- W(110) (clean) vs. a-SiO₂ (4.1 OH nm⁻²), initial uptake of HfCl4 after the inhibitor tris(dimethylamino)(methyl)silane (100 Pa; a layer with a one-molecule gap in each cell wherever it stays), precursor partial pressure 10 Pa: transition-state theory on r²SCAN+rVV10 (no better than guessing on published processes) (remark: this method missed its lab check on sticking probabilities; first steps on ideal surfaces, not a film's selectivity; one patch of a glass that a learned potential made; the slab has a lower form; this approach missed its lab check on selectivity; uptake on SiO2 may be too high; uptake on W(110) may be too high) log10 of the uptake rate on W(110) over that on SiO2 (150 °C) 0.0, log10 of the uptake rate on W(110) over that on SiO2 (250 °C) 0.0, log10 of the uptake rate on W(110) over that on SiO2 (350 °C) 0.0